Calculated properties

According to PBEsol + dilute-defect thermodynamics, cubic YAl<sub>2</sub> [Fd-3m] (Y-rich by 0.2 at.%) (remark: the same calculation in r2SCAN missed its lab check on diffusion in compounds) has an E<sub>a</sub>,eff(V_Al, 300 °C), formation plus migration of 1.90 eV, an E<sub>a</sub>,eff(V_Y, 300 °C), formation plus migration of 3.71 eV, an E<sub>a</sub> = E<sub>f</sub> + E<sub>m</sub> for diffusion mediated by Al antisite-vacancy pairs at 300 °C, effective value of 7.92 eV, an E<sub>a</sub> = E<sub>f</sub> + E<sub>m</sub> for diffusion mediated by Y antisite-vacancy pairs at 300 °C, effective value of 1.95 eV, an effective activation energy for divacancy-mediated diffusion at 300 °C (formation + migration) of 4.69 eV and an E<sub>a</sub> = E<sub>f</sub> + E<sub>m</sub> for diffusion by the Al interstitial mechanism at 300 °C, effective value of 4.50 eV.

At the PBEsol + dilute-defect thermodynamics level, rhombohedral MoAl<sub>5</sub> [R-3c] (Al-rich by 0.2 at.%) (remark: the same calculation in r2SCAN missed its lab check on diffusion in compounds) shows a Q<sub>eff</sub> for basal-plane diffusion via Al vacancies at 300 °C, E<sub>f</sub> + E<sub>m</sub> of 1.52 eV, an effective activation energy for diffusion in the basal plane via the Al antisite-vacancy pair at 300 °C (formation + migration) of 4.11 eV, an effective activation energy for diffusion in the basal plane via the Mo antisite-vacancy pair at 300 °C (formation + migration) of 5.75 eV and an effective activation energy for Al interstitial-mediated diffusion in the basal plane at 300 °C (formation + migration) of 4.59 eV.